DFT results

formula & case & functional & harmonic average of the effective mass of holes over crystal directions [m_e] \\
\hline
defect chalcopyrite HgAl$_{2}$Se$_{4}$ & under an applied pressure of 2 GPa & GGA-PBEsol & 0.305 \\